[PET-MAD-S 1.6 (machine-learned potential)] Mg2AgGeTe4 in I-42m, neutral Ag vacancy, 32-atom cell, from the pure elements: formation energy = 0.1 eV
[PBEsol+DMFT] NbO in Pm-3m, Pt substituting for Nb, 1 in 12: largest lasting moment of a d shell in the paramagnet = 0.231 μB, largest instantaneous moment of a d shell = 1.611 μB
[HSE06] Nb3WMo2 in Cm, (010) surface, 8.0 Å film (remark: doubtful: it includes the strain energy of another functional's geometry): surface energy = 3.4 J/m²
[PBEsol] BaSrO2 in P-6m2, P substituting for O, 1 in 18: net spin moment of the cell = 1 μB, largest spin moment on one atom = 0.404 μB